DFT results

Calculations on interstitial Au in NbB2 (space group P6/mmm) with RPBE on r²SCAN geometries (remark: not checked against measurements; it pushes an atom of B off its site) yield a heat of solution of Au from bulk gold of 8.77 eV.
Calculations on P trapped at a vacancy of N in hexagonal TaN (space group P-62m, hexagonal) (P next to 5 Ta and 2 N, including the vacancy's formation, P taken from P2 gas, removed N referred to the pure element) with PBEsol on rescaled r²SCAN geometries (remark: not checked against measurements) yield a solution energy E_sol excluding zero-point energy of 3.27 eV and an energy of solution corrected for zero-point vibrations using r2SCAN frequencies of 3.34 eV.
Calculations on O trapped at a vacancy of C in cubic NbC (space group Fm-3m, cubic) (O next to 6 Nb, including the vacancy's formation, O taken from O2 gas, removed C referred to the pure element) with RPBE on rescaled r²SCAN geometries (remark: not checked against measurements; the defect's cell may have distorted, which slightly raises its energy) yield a solution energy E_sol excluding zero-point energy of -2.31 eV and an energy of solution corrected for zero-point vibrations using r2SCAN frequencies of -2.30 eV.
With PBEsol on r²SCAN geometries, we obtain for an Ta atom inserted into amorphous Si3N4 (charge +3, Fermi level at mid-gap, mean over cells' lowest sites) (remark: not checked against measurements; a learned potential made the glass; the guest binds to a flaw of the glass in some cells) an incorporation energy with respect to bulk Ta of 2.76 eV and a solution energy referenced to the isolated Ta atom of -6.17 eV.
Calculations on P trapped at a vacancy of Ta in trigonal Ta2N (space group P-31m, trigonal) (P next to 5 Ta and 1 N, host N displaced off the lattice sites, including the vacancy's formation, P taken from P2 gas, removed Ta referred to the pure element) with r²SCAN+rVV10 on rescaled r²SCAN geometries (remark: not checked against measurements) yield a solution energy E_sol excluding zero-point energy of 1.38 eV and an energy of solution corrected for zero-point vibrations using r2SCAN frequencies of 1.43 eV.
With r²SCAN+rVV10, we obtain for one H2 molecule in GeO2 in non-crystalline form (at one cell's lowest site, centred 2.91 Å from the nearest atom of the undisturbed glass, closest contact H to O 2.69 Å) (remark: not checked against measurements; a learned potential made the glass) an energy of solution from the gas phase (negative if energetically favourable) of -0.13 eV and a zero-point energy correction to the solution energy of 0.07 eV.
With r²SCAN+rVV10 on rescaled r²SCAN geometries, we obtain for I trapped at a vacancy of Os in OsAl (space group Pm-3m) (I next to 8 Al and 6 Os, including the vacancy's formation, I taken from HI with release of H2, removed Os referred to the pure element) (remark: not checked against measurements) a solution energy E_sol excluding zero-point energy of 4.30 eV and an energy of solution corrected for zero-point vibrations using r2SCAN frequencies of 4.31 eV.
With DFT (r2SCAN), we obtain for P trapped at a vacancy of Zr in cubic ZrN (space group Fm-3m, cubic) (P next to 1 N, including the vacancy's formation, P taken from P2 gas, removed Zr referred to the pure element) (remark: not checked against measurements) a solution energy E_sol excluding zero-point energy of 4.65 eV and a dissolution energy including zero-point vibrational energy of 4.69 eV.
With RPBE on r²SCAN geometries, we obtain for Ta_i in hexagonal ZrB2 (space group P6/mmm, hexagonal) (remark: not checked against measurements; may not be converged with the cell's size) a heat of solution of Ta from bulk tantalum of 12.78 eV.
With HSE06 on r²SCAN geometries, we obtain for an extra Co atom in amorphous HfAl2O5 (charge -1, Fermi level at mid-gap, mean over cells' lowest sites) (remark: not checked against measurements; a learned potential made the glass; the glass settled further in some cells) a solution energy referenced to the isolated Co atom of 0.74 eV.
Calculations on Be_Ir in orthorhombic IrSi (space group Pnma, orthorhombic) with DFT (r2SCAN) (remark: not checked against measurements) yield a dissolution energy of Be with elemental bulk Be and Ir as reference states of 1.09 eV.
With HSE06 on r²SCAN geometries, we obtain for an extra Ga atom in amorphous Ga2O3 (charge +3, Fermi level at mid-gap, mean over cells' lowest sites) (remark: not checked against measurements; a learned potential made the glass) a solution energy referenced to the isolated Ga atom of -6.20 eV.
With PBEsol on rescaled r²SCAN geometries, we obtain for F trapped at a vacancy of B in hexagonal TaB2 (space group P6/mmm, hexagonal) (F next to 1 B, including the vacancy's formation, F taken from HF with release of H2, removed B referred to the pure element) (remark: not checked against measurements; the real crystal is probably full of vacancies, unlike this ideal one) a solution energy E_sol excluding zero-point energy of 4.08 eV and an energy of solution corrected for zero-point vibrations using r2SCAN frequencies of 4.04 eV.
Calculations on an V atom inserted into amorphous Pd80Si20 (relaxed from the largest voids, mean over sites) with RPBE on r²SCAN geometries (remark: not checked against measurements; a learned potential made the glass) yield an incorporation energy with respect to bulk V of 0.28 eV and a solution energy at the saddle point of the lowest-barrier hop, relative to bulk V of 1.09 eV.
With RPBE on rescaled r²SCAN geometries, we obtain for I trapped at a vacancy of N in tetragonal Ti2N (space group P4_2/mnm, tetragonal) (I next to 8 Ti and 3 N, host Ti displaced off the lattice sites, including the vacancy's formation, I taken from HI with release of H2, removed N referred to the pure element) (remark: not checked against measurements) a solution energy E_sol excluding zero-point energy of 9.55 eV and an energy of solution corrected for zero-point vibrations using r2SCAN frequencies of 9.58 eV.
With RPBE on rescaled r²SCAN geometries, we obtain for Br trapped at a vacancy of Mo in orthorhombic MoN (space group Pnma, orthorhombic) (Br next to 5 Mo and 6 N, host N displaced off the lattice sites, including the vacancy's formation, Br taken from HBr with release of H2, removed Mo referred to the pure element) (remark: not checked against measurements; the defect's cell may have distorted, which slightly raises its energy; the small cell strains the trapped impurity, raising its energy) a solution energy E_sol excluding zero-point energy of 6.86 eV and an energy of solution corrected for zero-point vibrations using r2SCAN frequencies of 6.87 eV.
With DFT (r2SCAN), we obtain for W_Nb in tetragonal NbAl3 (space group I4/mmm, tetragonal) (remark: not checked against measurements) a dissolution energy of W with elemental bulk W and Nb as reference states of 1.07 eV.
Calculations on an Pt atom inserted into amorphous W2C (relaxed from the largest voids, mean over sites) with PBEsol on r²SCAN geometries (remark: not checked against measurements; a learned potential made the glass; an estimate, as the glass settled further at some sites) yield an incorporation energy with respect to bulk Pt of 0.36 eV.
With r²SCAN on r²SCAN+rVV10 geometries, we obtain for one Cl2 molecule in GeSe2 in non-crystalline form (at one cell's lowest site, centred 3.35 Å from the nearest atom of the undisturbed glass, closest contact Cl to Se 2.66 Å) (remark: not checked against measurements; a learned potential made the glass; for the intact gas, which may also react with the glass; the gas is partly an ion, which semilocal DFT favours) an energy of solution from the gas phase (negative if energetically favourable) of -0.06 eV.
Calculations on La_Ti in cubic TiN (space group Fm-3m, cubic) with RPBE on r²SCAN geometries (remark: not checked against measurements) yield a dissolution energy of La with elemental bulk La and Ti as reference states of 4.41 eV.
Calculations on Ge on Ir's site in IrO2 (space group P42/mnm) (rich limits set by the pure elements or spontaneous vacancies, ignoring other compounds) with optB86b-vdW on r²SCAN geometries (remark: not checked against measurements) yield a defect formation energy of dissolved Ge, Ir-rich chemical potentials, bulk Ge reference of -2.13 eV and a defect formation energy of dissolved Ge, O-rich chemical potentials, bulk Ge reference of -4.97 eV.
With HSE06 on r²SCAN geometries, we obtain for an extra Y atom in amorphous Ta2O5 (charge +3, Fermi level at mid-gap, mean over cells' lowest sites) (remark: not checked against measurements; a learned potential made the glass) a solution energy referenced to the isolated Y atom of -11.83 eV.
With DFT (r2SCAN), we obtain for Re on Si's site in Ni3Si (space group Pm-3m) (rich limits set by the pure elements or spontaneous vacancies, ignoring other compounds) (remark: not checked against measurements) a defect formation energy of dissolved Re, Ni-rich chemical potentials, bulk Re reference of 0.64 eV and a defect formation energy of dissolved Re, Si-rich chemical potentials, bulk Re reference of 2.38 eV.
With PBEsol on rescaled r²SCAN geometries, we obtain for C trapped at a vacancy of N in hexagonal Ta5N6 (space group P6_3/mcm, hexagonal) (C next to 5 Ta and 1 N, including the vacancy's formation, C taken from CH4 with release of H2, removed N referred to the pure element) (remark: not checked against measurements; the real crystal is probably full of vacancies, unlike this ideal one) a solution energy E_sol excluding zero-point energy of 2.61 eV and an energy of solution corrected for zero-point vibrations using r2SCAN frequencies of 2.09 eV.